DFT results

| Crystal | Symmetry | Case | Functional | Remark | Result | observed |
|---|---|---|---|---|---|---|
| ZnIn₂Ga₂O₇ | P6̄m2 | - | DFT-r2SCAN | - | density 6.53 g/cm³; cohesive energy 4.57 eV/atom | - |
| ScInP2S6 | P-3 | - | HSE06+D3 | - | magnetic moment 0.0 μB per atom | - |
| TlPbLaF₆ | Cmcm | - | DFT-r2SCAN | - | density 6.80 g/cm³; energy above competing phases 36 meV/atom; cohesive energy 4.81 eV/atom | - |
| SrCu2 | P6/mmm | - | DFT-PBE | - | density 5.26 g/cm³; energy above competing phases 15 meV/atom; cohesive energy 2.96 eV/atom; states at Fermi level 0.38 per eV per atom | - |
| Mg₂OsH₆ | Fm3̄m | - | DFT-r2SCAN | - | computed band gap 3.8 eV | - |
| Na₃RhCl₆ | P3̄1c | Hᵢ | the study of a defect (r2SCAN, against HSE06's band edges) | - | defect's formation energy in mid-gap, under the growth that favours it 1.58 eV | - |
| Cs₂O (0001) | P3̄m1 | - | DD-RSH-CAM, with the vacuum from r2SCAN+rVV10 | - | ionisation energy by DD-RSH-CAM at the most stable face 2.82 eV; electron affinity by DD-RSH-CAM -0.72 eV | Cs2O (R-3m): electron affinity 0.6 eV (n-type) |
| Ge grown at 720 °C and doped with Ga to 10^20.11 cm⁻³ | - | - | r2SCAN | in holes, at the solubility limit | log10 of the doping limit per cm³ 20.83 | - |